hybrid DFT (HSE06) predicts that the Li_Zn-Ag_Zn associate in wurtzite ZnO (charge -1, spin 1/2, about Cs symmetry, nucleus: Ag with 4 O at 2.02 to 2.31 Å, part of the defect and with the most spin) (remark: transition-metal guests' couplings missed their lab check; the orbital term is left out, and may be large) has an isotropic hyperfine coupling constant of ¹⁰⁷Ag of -13.7 MHz and a silver-107 anisotropic hyperfine interaction parameter b (with A∥ = a + 2b) of -29.5 MHz.